Computed values

compound, space group, case, method, remark, result, expt.
PdNiGe₂, P2₁/m, -, DFT (PBE), -, volume 15.2 Å³/atom, -
cubic CdF₂ (111) surface, -, 9.5 Å slab, HSE06@PBE, -, ionization energy 9.99 eV, "CdF2 (Fm-3m): ionisation energy 11.7 eV (photoemission threshold, UPS)"
Co₃Cu, Pm-3m, -, DFT (PBEsol), -, "density of states within about 0.4 eV of the Fermi level 1.134 states/eV per atom; spin polarisation near the Fermi level -70.44 %; largest spin moment on one atom 1.701 μB; Drude plasma energy (mean over directions) 6.627 eV; resistivity times mean free path, ρλ (mean over directions) 5.734 10⁻¹⁶ Ω m²; energy of mixing from Cu and Co in the Fm-3m structure 119.5 meV/atom", -
ordered Si₀.₅Ge₀.₄Sn₀.₁, Imm2, "neutral silicon-on-tin antisite, calculated in a cell of 50 atoms", DFT (PBE), -, computed gap between filled and empty levels 0.176 eV, -
Cd (001) surface, I4/mmm, 13.0 Å slab, WC, doubtful: it includes the strain energy of another functional's geometry, surface energy 0.91 J/m2, Cd (phase not stated): mean surface energy 0.67 J/m² (573 K)
CdI2-type FeI₂, -, -, DFT (PBE), not the ground state, density of states within about 0.2 eV of the Fermi level 1.028 states/eV per atom; mean Fermi velocity 1.088 10⁵ m/s; spin polarisation near the Fermi level -99.80 %; largest spin moment on one atom 3.435 μB, "ordered moment 3.7 μB (CdI2 type, for Fe)"
CuInS₂, P6₃/mmc, "germanium substitutional on indium, substituted fraction x = 1/8", DFT (PBEsol), -, substitution energy 1.19 eV, -
ordered Sn₀.₂₅Ge₀.₇₅O, -, 2D slab, DFT-LDA, doubtful: it relaxed to a cell whose proportions differ from the given one's by over 8%, mean electron mass 0.79 m_e, -
ordered Ga₀.₄Al₀.₆As (11-20) surface, R3m, 4.1 Å slab, DFT (PBE), -, surface energy 0.51 J/m2, -
ZrNb3C4, R-3m, -, r2SCAN meta-GGA, -, lattice constant a 3.205 Å; lattice constant c 31.44 Å, -
ilmenite-type ZnTiO₃, R-3, "neutral native oxygen interstitial, 40-atom simulation cell, with respect to the elemental phases", r2SCAN meta-GGA, -, defect formation energy 1.92 eV, -
NaCl-type SrS (110) surface, -, 8.5 Å slab, SCAN, -, ionization energy 4.36 eV, -